With DFT-HSE06, we obtain for zircon-type scandium vanadate (ε_[001] = -3.6%, uniaxial) a mean lateral strain ε_lat of 1.171 %.
With DFT-PBEsol, we obtain for Ru3Co2 (space group I4/mmm) (ε_[001] = +2.4%, uniaxial) a mean lateral strain ε_lat of -0.742 %.
Calculations on stannite Cu2HgSnTe4 (ε_[001] = +1.2%, uniaxial) with DFT-r2SCAN yield a mean lateral strain ε_lat of -0.473 %.
With DFT-HSE06, we obtain for Rb2TiBrCl5 (space group I4mm) (ε_[110] = +1.5%, uniaxial) a mean lateral strain ε_lat of -0.501 %.
With DFT-r2SCAN, we obtain for AgPtCuAl5 (space group P4mm) (-0.75% uniaxial strain along [001]) a mean lateral strain ε_lat of 0.223 %.
Calculations on WC-type ruthenium monoboride (ε_[11-20] = +0.8%, uniaxial) with DFT-r2SCAN yield a mean lateral strain ε_lat of -0.183 %.
With DFT-r2SCAN, we obtain for chromium gallium carbide MAX phase (ε_[0001] = +1%, uniaxial) a mean lateral strain ε_lat of -0.291 %.
Calculations on CdAl4Sb4Se (space group R3m) (ε_[11-20] = -2.4%, uniaxial) with DFT-HSE06 yield a mean lateral strain ε_lat of 0.606 %.
With DFT-r2SCAN, we obtain for In4AlP4Sb (space group R3m) (ε_[0001] = +0.5%, uniaxial) a mean lateral strain ε_lat of -0.099 %.
With r2SCAN+rVV10, we obtain for h-boron nitride (ε_[1-100] = +1%, uniaxial) a mean lateral strain ε_lat of -0.070 %.
With DFT-PBEsol, we obtain for Np2Te5 (space group P4_2/nmc) (ε_[110] = +0.5%, uniaxial) a mean lateral strain ε_lat of -0.184 %.
Calculations on Hf4ZrRh (space group P4/mmm) (ε_[001] = -1%, uniaxial) with DFT-r2SCAN yield a mean lateral strain ε_lat of 0.356 %.